Computed values

* amorphous Si3N4 with 4.3 NH2 and 4.3 NH per nm², carrying the product of Mo(cht)(CO)3 → Mo(cht)(CO)2* + CO, reaction Mo(cht)(CO)2* + H2 → MoH(cht)(CO)2* + H* (with that H on an atom that held the fragment), 1.16 nm² cell, gas at 10 Pa: transition-state theory on optB88-vdW//r2SCAN+rVV10 (remark: not checked against measurements; a lower path may exist; its edge-sharing tetrahedra may be unusually reactive; one patch of a glass that a learned potential made; other bonds change too; the adsorbed and transition states count from slightly different forms of the surface; the product can fall back, so it assumes a further step that takes 1 s; the reference surface relaxed to a lower form; the slab has a lower form; with estimated vibrations) common logarithm of the net per-site reaction rate in s⁻¹ at 150 °C, competition from other reactions ignored -18.7, common logarithm of the net per-site reaction rate in s⁻¹ at 250 °C, competition from other reactions ignored -17.2, common logarithm of the net per-site reaction rate in s⁻¹ at 350 °C, competition from other reactions ignored -16.2, common logarithm of the net per-site reaction rate in s⁻¹ at 450 °C, competition from other reactions ignored -15.5